At the r²SCAN+D3(BJ) level, CaSrP2Te3Se3 in P1 shows a calculated minimum direct energy gap of 2.181 eV. According to SevenNet-l3i5 (machine-learned potential), Ca₂LaLuCu₂Se₆ in Pm has a formation energy of -1.50 eV/atom.